Simulation summary

When La4Y3AlO12 (P-1) is calculated with r2SCAN meta-GGA, the LaYO3–LaAlO3 mixing energy (Pnma endmembers as reference) is 65.26 meV atom⁻¹.